Q: What does DFT-PBE give for MgO4SiZn (Imma, No. 74)?
A: The mean electron effective mass is 0.33 m_e.

Task: estimate the RPBE result for the (11-20) face of L11 CuNi (4.9 Å thick layer) (remark: doubtful).
Answer: net magnetic moment 0.2 μB/atom

Task: estimate the vdW-DF-C09 result for neutral Si_W (site 1 of 2) in C2SiW (P3m1, No. 156) (32-atom supercell).
Answer: density of states within about 0.4 eV of the Fermi level 0.312 states/eV per atom

Q: What does DFT-PBEsol give for N2NbTa (P-6, No. 174)?
A: The lattice constant a is 5.186 Å and the lattice constant c is 5.792 Å.